Rb3FeO2 [P42/mnm] (ion: Rb, by: vacancy) was studied in the learned potential PET-OMat (on structures that it relaxed and DFT didn't), where its migration barrier for Rb by vacancies, by a learned potential equals 0.12 eV and its migration barrier for Rb by vacancies in all three directions, by a learned potential equals 0.12 eV.